We ran r2SCAN+rVV10 on the reaction [C5HF6O2]* + Hf(NMe2)4 → NMe2* + [C5HF6O2]Hf(NMe2)3 (Hf(NMe2)4 = tetrakis(dimethylamido)hafnium) at a full inhibitor layer of hexafluoroacetylacetone (enol) (bound by Hhfac + NH2* → C5HO2F6* + NH3; 1.7 per nm²) on amorphous Si₃N₄ surface with 4.3 NH₂ nm⁻² and 4.3 NH nm⁻² (simulation cell cross-section 1.16 nm²) (remark: not checked against measurements; its edge-sharing tetrahedra may be unusually reactive; one patch of a glass that a learned potential made; the slab has a lower form) and found that its apparent barrier (transition state vs. separated reactants) is 1.23 eV, its Ea from the adsorbed state is 1.99 eV, its reaction energy before product desorption, relative to the separated reactants is -2.06 eV and its ΔEr for non-interacting reactants going to non-interacting products is -0.95 eV. We ran rev-vdW-DF2//r2SCAN+rVV10 on the reaction [C2H3O2]* + CoCp2 → C5H5* + [C2H3O2]Co(C5H5) (CoCp2 = bis(cyclopentadienyl)cobalt) at a full inhibitor layer of acetic acid (bound by AcOH + OH* → C2H3O2* + H2O; 0.7 per nm²) on SiOCH, modeled as methylated amorphous SiO₂ with 2.8 Si-CH₃ and 1.4 OH per nm² (simulation cell cross-section 1.45 nm²) (remark: not checked against measurements; a higher saddle may lie on the way; from a constrained structure, not a true saddle; its electronic state is in doubt; one patch of a glass that a learned potential made; the slab may have a lower form) and found that its apparent barrier (transition state vs. separated reactants) is 2.42 eV and its Ea from the adsorbed state is 2.97 eV.